Computed values

Formula & Symmetry & Case & Theory & Remark & Defect formation enthalpy ΔH$_{f}$ [eV] \\
\hline
Ni3 Ru1 Si4 Ti4 & Pm, No. 6 & neutral Si antisite on the Ti site (Si$_{Ti}$) (site 2 of 4), 24-atom supercell, elemental reference states & TM & doubtful: it includes the strain energy of another functional's geometry & 2.3 \\